Simulation summary

* Mg2Cd2SnSiO8 in Imm2: PW91 (remark: doubtful: it includes the strain energy of another functional's geometry) excess enthalpy over a mechanical mixture of F-43m Mg4SnSiO8 and F-43m Cd4SnSiO8 33.10 meV/atom